Na3PdIn3O8 (R-3m) | r2SCAN shifted to the HSE06 gap | refractive index at 589 nm (across c): 2.13 | refractive index at 589 nm (along c): 1.94
Co<sub>2</sub>O<sub>8</sub>OsPa (#65) | r2SCAN+U shifted to the HSE06 gap | refractive index at 589 nm (along a): 4.99 | refractive index at 589 nm (along b): 2.98 | refractive index at 589 nm (along c): 2.94
TbYNBr3 (C2/m) | r2SCAN+rVV10 shifted to the HSE06 gap | refractive index at 589 nm (at 22° from a): 2.11 | refractive index at 589 nm (along b): 2.14 | refractive index at 589 nm (at 54° from c): 2.18
ordered Cs<sub>0.5</sub>Na<sub>0.5</sub>AlBr<sub>4</sub> (#148) | r2SCAN+rVV10 shifted to the HSE06 gap | refractive index at 589 nm (across c): 1.78 | refractive index at 589 nm (along c): 1.77
Ba<sub>3</sub>PSb<sub>2</sub> (#189) | r2SCAN+rVV10 shifted to the HSE06 gap | refractive index at 589 nm (across c): 2.88 | refractive index at 589 nm (along c): 4.81
Na2CdMnCl6 (R3) | r2SCAN+U shifted to the HSE06 gap | refractive index at 589 nm (across c): 1.78 | refractive index at 589 nm (along c): 1.77
BaO<sub>6</sub>Ti<sub>4</sub> (#25) | r2SCAN+U shifted to the HSE06 gap | refractive index at 589 nm (along a): 2.11 | refractive index at 589 nm (along b): 2.38 | refractive index at 589 nm (along c): 2.75
TiP2Se6 (R3) | r2SCAN+rVV10 shifted to the HSE06 gap | refractive index at 589 nm (across c): 4.22 | refractive index at 589 nm (along c): 3.53
anorthite (Al<sub>2</sub>CaO<sub>8</sub>Si<sub>2</sub>) (#2) | r2SCAN shifted to the HSE06 gap | refractive index at 589 nm (at 24° from c): 1.57 | refractive index at 589 nm (at 3° from b): 1.58 | refractive index at 589 nm (at 18° from a): 1.59
CaCoF<sub>4</sub> (#65) | r2SCAN+U shifted to the HSE06 gap | refractive index at 589 nm (along a): 1.47 | refractive index at 589 nm (along b): 1.47 | refractive index at 589 nm (along c): 1.50
ClHSSr (#12) | r2SCAN+rVV10 shifted to the HSE06 gap | refractive index at 589 nm (at 28° from a): 1.74 | refractive index at 589 nm (along b): 1.75 | refractive index at 589 nm (at 15° from c): 1.77
N<sub>4</sub>NpSr<sub>4</sub> (#12) | r2SCAN+rVV10 shifted to the HSE06 gap | refractive index at 589 nm (at 10° from a): 1.72 | refractive index at 589 nm (nearly perpendicular to the ac plane): 2.34 | refractive index at 589 nm (nearly perpendicular to the ab plane): 2.83
Cl<sub>6</sub>MgRbU (#163) | r2SCAN+U shifted to the HSE06 gap | refractive index at 589 nm (across c): 1.70 | refractive index at 589 nm (along c): 1.66
MnN<sub>3</sub>Zn<sub>2</sub> (#36) | r2SCAN shifted to the HSE06 gap | refractive index at 589 nm (along a): 3.65 | refractive index at 589 nm (along b): 3.39 | refractive index at 589 nm (along c): 3.46
Hf2O(AsO4)2 (C2/m) | r2SCAN shifted to the HSE06 gap | refractive index at 589 nm (at 10° from c): 1.79 | refractive index at 589 nm (along b): 1.82 | refractive index at 589 nm (nearly perpendicular to the bc plane): 1.82
C13H9NO5 (P-1) | r2SCAN+rVV10 shifted to the HSE06 gap | refractive index at 589 nm (at 31° from a): 1.53 | refractive index at 589 nm (at 42° from b): 1.92 | refractive index at 589 nm (at 47° from c): 2.17